Task: estimate the PET-OMat-S (machine-learned potential) result for BaRu2C2 (I4/mmm, no. 139) (cell parameters taken from BaFe2C2) (remark: without LO-TO splitting).
Answer: highest optical phonon frequency at Γ 596 1/cm